Calculated properties

Compound	Case	Method	Remark	Result	measured
Ca(111) on YF3(010) (β-YF3 structure)	-	r²SCAN+rVV10	-	interface spacing 2.19 Å	-
4H-SiC covered by a-Ta<sub>0.7</sub>Er<sub>0.3</sub>O<sub>2.2</sub>	-	r²SCAN with hybrid band edges	a learned potential made the glass; 4f levels left out	ΔE<sub>v</sub> (semiconductor relative to the insulator) 2.171 eV	-
film of Ta<sub>2</sub>N(10-10) on CuCl(110)	-	r²SCAN+rVV10	this method failed a lab check: work of separation	ideal work of separation (W<sub>sep</sub>) 2.12 J m-2	-
Al<sub>4</sub>C<sub>3</sub>(0001) covered by TiN(100)	-	r²SCAN+rVV10 with HSE06 band edges	this method failed a lab check: a barrier's change between two metals on one substrate	n-type Schottky barrier height 0.52 eV; p-type Schottky barrier height 1.63 eV	-
film of MoSi<sub>2</sub>(101) on tetragonal PbTiO<sub>3</sub>(100)	-	r²SCAN+rVV10	this method failed a lab check: work of separation	ideal work of separation (W<sub>sep</sub>) 1.76 J m-2	-
film of AlN(0001)B on cubic GaN(111)A	-	r²SCAN+rVV10 with HSE06 band edges	-	ΔE<sub>v</sub> (film relative to the substrate) -1.30 eV; ΔE<sub>c</sub> (film relative to the substrate) 1.34 eV	the interface of AlN with GaN (wurtzite): valence band offset = 0.7 eV (in size); the interface of GaN with AlN: conduction band offset = 2.05 eV (in size, (0001) face)
P63/mmc Ru(0001) on Fm-3m Tl2PtCl6(111)	-	r²SCAN+rVV10 with HSE06 band edges	this method failed a lab check: a barrier's change between two metals on one substrate	n-type Schottky barrier height 0.25 eV; p-type Schottky barrier height 2.31 eV	-
P6222 NbGe2(10-10) on Pnma Ni3B(001)	-	r²SCAN+rVV10	-	ideal work of separation (W<sub>sep</sub>) 4.14 J m-2; minimum interfacial distance 2.24 Å; work function of the film minus that of the substrate -0.98 eV	-
film of Mo(100) on Ni<sub>3</sub>S<sub>2</sub>(10-11)	-	r²SCAN+rVV10	-	ideal work of separation (W<sub>sep</sub>) 3.26 J m-2; minimum interfacial distance 2.32 Å; work function of the film minus that of the substrate -0.83 eV	-
P-3m1 La2O2S(0001) on R-3m Al4C3(0001)	-	r²SCAN+rVV10	-	ideal work of separation (W<sub>sep</sub>) 0.62 J m-2; minimum interfacial distance 1.99 Å; interface dipole barrier -0.79 eV	-
ZnSe/Zn<sub>0.375</sub>Cd<sub>0.625</sub>S heterojunction on ZnSe(001)	-	HSE06+SOC	-	ΔE<sub>c</sub> (second layer relative to the first layer) -0.516 eV; ΔE<sub>v</sub> (first layer relative to the second layer) 0.622 eV; calculated E<sub>g</sub>(first layer) 2.323 eV; calculated E<sub>g</sub>(second layer) 2.429 eV	-
CaSr on amorphous Al2O3	-	DFT (r2SCAN)	a learned potential made the glass	Φ<sub>m</sub>,vac (separated metal slab) 2.644 eV	-
film of MgAl<sub>2</sub>C<sub>2</sub>(0001) on CoF<sub>2</sub>(101)	-	r²SCAN+rVV10	-	ideal work of separation (W<sub>sep</sub>) 1.35 J m-2; minimum interfacial distance 1.79 Å; interface dipole barrier -1.25 eV	-
R-3 NiTiO3(0001) on R-3c InF3(0001)	-	r²SCAN+rVV10 with HSE06 band edges	-	ΔE<sub>v</sub> (film relative to the substrate) 3.37 eV; ΔE<sub>c</sub> (film relative to the substrate) 1.10 eV	-
Pnma LaCrO3(100) on Fd-3m CoAl2O4(110)	-	r²SCAN+rVV10 with HSE06 band edges	-	ΔE<sub>v</sub> (film relative to the substrate) -0.11 eV; ΔE<sub>c</sub> (film relative to the substrate) -0.79 eV	-
film of Pt(111) on La<sub>2</sub>O<sub>3</sub>(0001) (A-type sesquioxide type)	-	r²SCAN+rVV10	-	interface spacing 2.08 Å	-
Y<sub>5</sub>Ge<sub>3</sub>/InAlAs<sub>2</sub>(001) stack	-	r²SCAN with HSE06 band edges	this method failed its lab check	n-type Schottky barrier height 0.23 eV; p-type Schottky barrier height 1.13 eV	-
film of LaScO<sub>3</sub>(100) on BP(110)	-	r²SCAN+rVV10 with HSE06 band edges	-	ΔE<sub>v</sub> (film relative to the substrate) -3.04 eV; ΔE<sub>c</sub> (film relative to the substrate) 0.85 eV	-
film of RuAs<sub>2</sub>(101) on BaO<sub>2</sub>(001)	-	r²SCAN+rVV10 with HSE06 band edges	-	ΔE<sub>v</sub> (film relative to the substrate) 1.75 eV; ΔE<sub>c</sub> (film relative to the substrate) -1.10 eV	-
film of IrO<sub>2</sub>(110) on BaGeF<sub>6</sub>(11-20)	-	r²SCAN+rVV10	this method failed a lab check: work of separation	ideal work of separation (W<sub>sep</sub>) 1.21 J m-2	-
film of Mo(110) on NaF(110) (rock salt type)	-	r²SCAN+rVV10	this method failed a lab check: a work of adhesion's change between two substrates	separation work 0.80 J m-2; work of adhesion (lesser of the work of separation and twice the metal surface energy) 0.80 J m-2; wetting angle θ 140 degrees	-
In<sub>0.0625</sub>Ga<sub>0.9375</sub>As/In<sub>0.375</sub>Al<sub>0.625</sub>As heterojunction on GaAs(001)	-	HSE06+SOC	-	ΔE<sub>c</sub> (second layer relative to the first layer) 0.288 eV; ΔE<sub>v</sub> (first layer relative to the second layer) 0.235 eV; calculated E<sub>g</sub>(first layer) 1.191 eV; calculated E<sub>g</sub>(second layer) 1.715 eV	-
film of InGaSb<sub>2</sub>(100) [zincblende (110)] on HgCdTe<sub>2</sub>(112) [zincblende (110)], fit 4	-	hybrid DFT (HSE06)	not checked against measurements	ΔE<sub>v</sub> (film relative to the substrate) 0.46 eV; ΔE<sub>c</sub> (film relative to the substrate) 0.12 eV	-
film of MgMoO<sub>4</sub>(010) on BeSiN<sub>2</sub>(010)	-	r²SCAN+rVV10 with HSE06 band edges	-	ΔE<sub>v</sub> (film relative to the substrate) -1.08 eV; ΔE<sub>c</sub> (film relative to the substrate) -2.47 eV	-
In substituting for Ge at the NiGe(010)/Ge(001) interface	1.55×10¹⁴ per cm²	hybrid DFT (HSE06)	a coarse k-mesh; an idealized interface; the same calculation in r2SCAN failed its lab check	dopant-induced shift of the electron Schottky barrier 0.05 eV	-
crystalline Ta<sub>3</sub>YN<sub>4</sub> electrode on a-ZrO<sub>2</sub>	-	r²SCAN with HSE06 band edges	a learned potential made the glass; doubtful	p-type Schottky barrier height 4.043 eV	-
bilayer with MoTe<sub>2</sub> on top of ZrS<sub>3</sub>	-	HSE06 with r²SCAN's spin-orbit shift	-	calculated E<sub>g</sub>(bottom layer) 2.013 eV; calculated E<sub>g</sub>(top layer) 1.367 eV	-
film of Mo(110) on GaPO<sub>4</sub>(01−12) (berlinite type)	-	r²SCAN+rVV10 with HSE06 band edges	-	n-type Schottky barrier height 2.52 eV	-
Mo<sub>3</sub>Zn electrode on a-HfO<sub>2</sub>	-	DFT (r2SCAN)	a learned potential made the glass; this method failed a lab check: effective work function on HfO₂	metal gate effective work function 3.927 eV	-
film of PrOI(001) on Mg<sub>3</sub>P<sub>2</sub>(110)	-	r²SCAN+rVV10 with HSE06 band edges	4f levels left out	ΔE<sub>v</sub> (film relative to the substrate) -1.59 eV; ΔE<sub>c</sub> (film relative to the substrate) 0.50 eV	-
F-43m InAs(110) on C2/m As2Te3(201)	-	r²SCAN+rVV10 with HSE06 band edges	-	ΔE<sub>v</sub> (film relative to the substrate) 0.20 eV; ΔE<sub>c</sub> (film relative to the substrate) -0.18 eV	-
P63/mmc BaAgP(0001) on P-3m1 AgScSe2(0001)	-	r²SCAN+rVV10 with HSE06 band edges	-	ΔE<sub>v</sub> (film relative to the substrate) 0.97 eV; ΔE<sub>c</sub> (film relative to the substrate) 0.35 eV	-